Calculated properties

Calculations on Ce2 N6 Pm3 Pr1 (No. 12) with DFT-r2SCAN yield a total magnetic moment without the 4f contributions of Pr and Pm of 0.00 μB per formula unit.